the aqueous equilibrium C2H5NO2 ⇌ C2H4NO2⁻ + H⁺ (ligand, in any protonation state: acetohydroxamate) was studied in ωB97M-V/SMD//B3LYP-D4 with 12 explicit outer waters (remark: the method's mean absolute error on like measurements is 1.1 log units), where its acidity constant pK_a at 25 °C equals 7.6 and its Δ_rG° at 25 °C equals 43.1 kJ/mol. the dissociation step [Ti(OH)₂(H₂O)₄]⁺ = [Ti(OH)₃(H₂O)₃] + H⁺ (aqueous) was studied in ωB97M-V/SMD//B3LYP-D4 with no outer waters and a literature proton hydration energy (remark: this method missed its lab check; the method's mean absolute error on like measurements is 4.1 log units), where its acidity constant pK_a at 25 °C equals 7.2 and its Δ_rG° at 25 °C equals 41.2 kJ/mol. the dissociation step [CoF₂(H₂O)₄]⁺ = [CoF₂(OH)(H₂O)₃] + H⁺ (aqueous) was studied in ωB97M-V/SMD//B3LYP-D4 with 12 explicit outer waters (remark: this method missed its lab check; the method's mean absolute error on like measurements is 1.6 log units), where its acidity constant pK_a at 25 °C equals 3.1 and its Δ_rG° at 25 °C equals 17.9 kJ/mol. Within ωB97M-V/C-PCM//B3LYP-D4 with no outer waters and a literature proton hydration energy, the aqueous deprotonation step [B(HO₂)(OH)₃]⁻ → [B(O₂)(OH)₃]²⁻ + H⁺ (ligand, in any protonation state: peroxide) (remark: the same calculation in ωB97M-V/SMD missed its lab check) is found to have an acidity constant pK_a at 25 °C of 29.8. Within r2SCAN-D4/SMD//B3LYP-D4 with no outer waters and a literature proton hydration energy, the aqueous deprotonation step [TeO(HO₂)(OH)₄]⁻ → [TeO₂(HO₂)(OH)₃]²⁻ + H⁺ (ligand, in any protonation state: peroxide) (remark: the same calculation in ωB97M-V/SMD missed its lab check; the method's mean absolute error on like measurements is 4.0 log units) is found to have an acidity constant pK_a at 25 °C of 12.5. Within PBE0-D3(BJ)/SMD//B3LYP-D4 with no outer waters and a literature proton hydration energy, the solution-phase equilibrium [Cd(OH)(H₂O)₅]⁺ ⇄ [Cd(OH)₂(H₂O)₃] + H⁺ + H₂O (solvent: water) (remark: the same calculation in ωB97M-V/SMD missed its lab check; the method's mean absolute error on like measurements is 4.1 log units) is found to have an acidity constant pK_a at 25 °C of 11.0. Within ωB97M-V/C-PCM//B3LYP-D4 with no outer waters and a literature proton hydration energy, the acid dissociation [In(CH₃N₅)(OH)(H₂O)₄]²⁺ ⇌ [In(CH₃N₅)(OH)₂(H₂O)₃]⁺ + H⁺ in water (ligand, in any protonation state: 5-aminotetrazolate) (remark: the same calculation in ωB97M-V/SMD missed its lab check) is found to have an acidity constant pK_a at 25 °C of -1.4. Within ωB97M-V/C-PCM//B3LYP-D4 with no outer waters and a literature proton hydration energy, C₃H₅N₂⁺ = C₃H₄N₂ + H⁺ in aqueous solution (ligand, in any protonation state: imidazole) (remark: the same calculation in ωB97M-V/SMD missed its lab check) is found to have an acidity constant pK_a at 25 °C of 3.8.